[LAK on r²SCAN geometries] amorphous phase of In-Ga-Zn-O with 2:2:1 cation stoichiometry, O atom (bonded to 2 Ga; 3.29 Å from the defect) at interstitial H (charge +1; as a hydroxyl; nearest metals Ga at 2.5 Å, Ga at 2.5 Å, In at 2.6 Å, Ga at 2.7 Å and In at 3.1 Å) (remark: such values missed their lab check; a learned potential made the glass): quadrupole coupling C_Q of ¹⁷O = -5.41 MHz
[DFT (r2SCAN)] amorphous InGaZnO4 of low density (4.75 g/cm³), O atom (bonded to 1 In, 1 Ga and 1 Zn; 2.16 Å from the defect) at interstitial H (charge +1; as a hydroxyl; nearest metals Ga at 2.4 Å, Zn at 2.5 Å, Zn at 2.7 Å, Zn at 2.7 Å and Zn at 3.2 Å) (remark: such values missed their lab check; a learned potential made the glass; the sign means little, as η is near 1): quadrupole coupling C_Q of ¹⁷O = 2.88 MHz, field-gradient asymmetry η = 0.98